First-principles data

1. Ti diffusion along the coincidence interface of Ru(0001) with O-terminated α-quartz SiO2(0001), coincidence-site match of 13:4 surface cells, θ = 13.9°, SiO2 strain -0.9%, -0.9%: DFT (PBEsol) (remark: the same calculation in r2SCAN missed its lab check; an idealized interface; may depend on the cell's width; metastable, as the host can rebuild around the defect) energy of the Ti interstitial or interstitialcy above the most stable state of Ti there 0.00 eV
2. a parallel bilayer of GaSe midway between AbbA BccB and AbbA CaaC stacking, under a vertical pressure of 1 GPa, sites lettered from the bottom, anions in capitals: optB86b-vdW (remark: not checked against measurements; sensitive to the choice of valence shells) energy (enthalpy) relative to AbbA BccB stacking 23.60 meV per unit cell, interlayer spacing between the facing atomic planes 3.151 Å
3. α-AlF3(01-12) at the pentacoordinated surface site, ligand transfer F* + SiCl2(CH3)2 → Cl* + SiFCl(CH3)2, which hands Cl to a top Al atom (originally bonded to 5 F), 1.92 nm² supercell: rev-vdW-DF2//r2SCAN+rVV10 (remark: not checked against measurements) energy of the most strongly bound state found (relative to the separated reactants) -1.44 eV
4. amorphous indium-gallium oxide (2:1 In:Ga), O atom (bonded to 1 In and 2 Ga; 3.45 Å from the defect) at an O vacancy (charge 0; the missing O was bonded to 3 In; nearest metals In at 1.6 Å, In at 1.9 Å, In at 2.3 Å, In at 3.3 Å and In at 3.5 Å): HSE06 on r2SCAN geometries (remark: such values missed their lab check; a learned potential made the glass) quadrupole coupling C_Q of ¹⁷O 4.56 MHz
5. HfO2 (space group Pca21), C on O's site next to Si on Hf's site, charge +1, at a 4-fold site of O, C1 symmetry, local vibrational mode: the 3rd highest of 4: HSE06 at r2SCAN's lattice (remark: its lab check passed, but had no case like this) harmonic wavenumber 857 cm-1
6. additional ruthenium atom in the amorphous Ge2As3Se5 matrix, q = +1, midgap Fermi level, mean over the most stable site in each supercell: r2SCAN+rVV10 on r2SCAN geometries (remark: not checked against measurements; a learned potential made the glass; the guest binds to a flaw of the glass in some cells; the glass settled further in some cells) solution energy (against bulk Ru) 0.38 eV, solution energy (against a free Ru atom) -6.29 eV
7. Cl diffusion along the Σ13 (431)[-111] symmetric tilt grain boundary in fcc Cu: DFT (r2SCAN) (remark: this method missed its lab check; may depend on the cell's width) activation energy in the easiest direction minus the bulk's -0.20 eV, activation energy in the easiest direction minus the bulk's, plus the segregation energy -1.46 eV
8. SiGe (F-43m) with 6.25% of the Si atoms replaced by Be (1.5×10²¹ cm⁻³), long-range-ordered alloy, regularly spaced neutral dopants, constrained to the pristine r2SCAN cell, no SO coupling: LAK on r2SCAN geometries (remark: not checked against measurements; the Fermi level is uncertain) Fermi level below the valence band edge 0.698 eV, Fermi level below the conduction band edge 1.677 eV
9. zinc blende GaP, Re(Ga) center, total magnetization (μB): 1 for q = +1, 0 for q = 0: DD-r2SCAN (remark: such barriers missed their lab check, and real ones can be far lower) Marcus capture barrier (hole capture at charge 0) 0.30 eV
10. amorphous In-Ga-Zn-O (In:Ga:Zn = 5:1:3), Zn atom (neighbours O at 1.95, 1.99, 2.01 and 2.01 Å; nearest metal In at 3.07 Å; 2.89 Å from the defect) at an O vacancy (charge +2; the missing O was bonded to 2 In and 1 Ga; nearest metals In at 1.4 Å, In at 2.5 Å, Zn at 2.9 Å, Ga at 3.0 Å and Zn at 3.3 Å): LAK on r2SCAN geometries (remark: such values missed their lab check; a learned potential made the glass; includes a lasting rearrangement of the glass) quadrupole coupling C_Q of ⁶⁷Zn -13.5 MHz, field-gradient asymmetry η 0.65
11. N vacancy near the interface of SiO2 on Si3N4 (model 2), within a-SiO2, 0.4 Å beyond interface 2, first shell of 3 Si: HISS (remark: one site in one model; a metastable level in HSE06; the defect moves or rebonds away from this site; the same calculation in HSE06 missed its lab check) transition level above valence band of amorphous Si3N4 (0/-1) 2.57 eV
12. gas-phase formation of SiClF3 and SiF(CH3)3 from SiF4 and SiCl(CH3)3 via ligand exchange: transition-state theory with Eckart tunneling on ωB97M-V//ωB97X-D3(BJ) (remark: not checked against measurements) log10 of the rate constant in cm³ molecule⁻¹ s⁻¹ (100 °C, high-pressure limit) -35.5, log10 of the rate constant in cm³ molecule⁻¹ s⁻¹ (200 °C, high-pressure limit) -31.0, log10 of the rate constant in cm³ molecule⁻¹ s⁻¹ (300 °C, high-pressure limit) -28.1, log10 of the rate constant in cm³ molecule⁻¹ s⁻¹ (400 °C, high-pressure limit) -26.0